r2SCAN gives monoclinic Cu8As15TeO48 (C2, No. 5) (remark: the magnetic order is undecided) a largest atomic magnetic moment of 0.68 μB, a magnetisation μ_0M of 0.11 T, a magnitude of the spin polarization at the Fermi level of 100 % and a magnetic energy difference ΔE = E_other − E_FM (lowest-energy other order) of 4 meV per magnetic atom.
r²SCAN+rVV10 predicts that triclinic GdBi17Te17Se18S (P1, No. 1) (remark: the magnetic order is undecided) has a largest atomic magnetic moment of 7.00 μB, a magnetisation μ_0M of 0.05 T and a magnetic energy difference ΔE = E_other − E_FM (lowest-energy other order) of 0.0 meV per magnetic atom.
r2SCAN gives hexagonal YCo3B2 (P6/mmm, No. 191) a largest atomic magnetic moment of 0.62 μB, a magnetisation μ_0M of 0.00 T, a magnitude of the spin polarization at the Fermi level of 0.00 % and a magnetic energy difference ΔE = E_other − E_FM (lowest-energy other order) of -16 meV per magnetic atom.
r2SCAN predicts that Ti3InB (Pm-3m) has a largest atomic magnetic moment of 0.20 μB, a magnetisation μ_0M of 0.00 T, a magnitude of the spin polarization at the Fermi level of 0.00 % and a magnetic energy difference ΔE = E_other − E_FM (lowest-energy other order) of -7 meV per magnetic atom.
r2SCAN gives rhombohedral Lu4Co7Ga (R-3m, No. 166) a largest atomic magnetic moment of 1.64 μB, a magnetisation μ_0M of 0.55 T, a magnitude of the spin polarization at the Fermi level of 20 % and a magnetic energy difference ΔE = E_other − E_FM (lowest-energy other order) of 15 meV per magnetic atom.
r2SCAN predicts that orthorhombic GdTiNbO6 (Pna21, No. 33) (remark: the magnetic order is undecided) has a largest atomic magnetic moment of 6.88 μB, a magnetisation μ_0M of 0.00 T and a magnetic energy difference ΔE = E_other − E_FM (lowest-energy other order) of -1 meV per magnetic atom.
r2SCAN predicts that RbCuMo2O8 (P-3) (remark: the magnetic order is undecided) has a largest atomic magnetic moment of 1.07 μB, a magnetisation μ_0M of 0.12 T and a magnetic energy difference ΔE = E_other − E_FM (lowest-energy other order) of 0.0 meV per magnetic atom.
r2SCAN gives orthorhombic FeCo2Si3 (P212121, No. 19) (remark: the magnetic order is undecided) a largest atomic magnetic moment of 0.93 μB, a magnetisation μ_0M of 0.36 T, a magnitude of the spin polarization at the Fermi level of 97 % and a magnetic energy difference ΔE = E_other − E_FM (lowest-energy other order) of 2 meV per magnetic atom.
r2SCAN gives tetragonal SrZrVGeO (P4/nmm, No. 129) a largest atomic magnetic moment of 1.38 μB, a magnetisation μ_0M of 0.00 T, a magnitude of the spin polarization at the Fermi level of 0.00 % and a magnetic energy difference ΔE = E_other − E_FM (lowest-energy other order) of -61 meV per magnetic atom.
r²SCAN+rVV10 gives orthorhombic Ru2SnTe (Pmn21, No. 31) (remark: the magnetic order is undecided) a largest atomic magnetic moment of 0.38 μB, a magnetisation μ_0M of 0.00 T, a magnitude of the spin polarization at the Fermi level of 0.00 % and a magnetic energy difference ΔE = E_other − E_FM (lowest-energy other order) of -1 meV per magnetic atom.
r2SCAN gives hexagonal La17ScZn18Si18 (P-6m2, No. 187) a largest atomic magnetic moment of 0.12 μB, a magnetisation μ_0M of 0.03 T and a magnitude of the spin polarization at the Fermi level of 2 %.
r2SCAN gives tetragonal Zn7Ni8Mn(CN)32 (P-42m, No. 111) (remark: the magnetic order is undecided) a largest atomic magnetic moment of 3.89 μB, a magnetisation μ_0M of 0.04 T and a magnetic energy difference ΔE = E_other − E_FM (lowest-energy other order) of 0.0 meV per magnetic atom.
r²SCAN+rVV10 gives hexagonal BaW3N6 (P63/mcm, No. 193) (remark: the magnetic order is undecided) a largest atomic magnetic moment of 0.16 μB, a magnetisation μ_0M of 0.18 T, a magnitude of the spin polarization at the Fermi level of 57 % and a magnetic energy difference ΔE = E_other − E_FM (lowest-energy other order) of 1 meV per magnetic atom.
r²SCANh gives Sr4RuO6 (R-3c) a largest atomic magnetic moment of 1.21 μB, a magnetisation μ_0M of 0.00 T and a magnetic energy difference ΔE = E_other − E_FM (lowest-energy other order) of -5 meV per magnetic atom.
r2SCAN gives orthorhombic NiIrWO6 (Cmm2, No. 35) a largest atomic magnetic moment of 1.61 μB, a magnetisation μ_0M of 0.00 T and a magnetic energy difference ΔE = E_other − E_FM (lowest-energy other order) of -31 meV per magnetic atom.
r2SCAN gives Y4Rh3Pt9 (Pm-3m) (remark: the magnetic order is undecided) a largest atomic magnetic moment of 0.46 μB, a magnetisation μ_0M of 0.00 T, a magnitude of the spin polarization at the Fermi level of 0.00 % and a magnetic energy difference ΔE = E_other − E_FM (lowest-energy other order) of -3 meV per magnetic atom.